Formula, Symmetry, System, Method, Result
Sr2Bi2O7, Imma, -, GGA-PBEsol, modulus of elasticity in shear 61 GPa; Young modulus 155 GPa
Gd2Os, I4/mmm, (001) surface, r2SCAN+rVV10, surface energy 0.8 J/m^2
orthorhombic Co2NiPt3 (010), "Cmmm, orthorhombic", -, r²SCAN, surface energy 2.2 J/m^2
Mg16Cu9Si2, P312, no spin, r²SCAN, theoretical density 3.70 g/cm^3; cohesive energy (E_coh) 2.76 eV/atom; total DOS at the Fermi energy 0.261 per eV per atom
tetragonal Ge7Se12Cl4, "P-4, tetragonal", -, HSE06+D3, computed band gap Eg 2.6 eV
monoclinic Ba2Ge3SiO10, "C2/m, monoclinic", -, HSE, computed minimum direct band gap 4.25 eV; theoretical density 5.85 g/cm^3; decomposition energy ΔEd (compound minus competing phases) 82 meV atom⁻¹
Ba2W3S8, P321, -, r2SCAN+rVV10, area-averaged γ of the equilibrium crystal shape (ECS) 0.38 J/m^2; area fraction of the dominant facet family in the Wulff shape 68 %; equilibrium crystal shape (ECS) flatness 4.78; crystal elongation from the Wulff construction 1; nanoparticle formation energy (size 5 nm) -1.161 eV/atom
orthorhombic Rh7Au5Be10 (001), "Amm2, orthorhombic", -, RPBE, hydrogen adsorption energy calculated with the RPBE functional -0.08 eV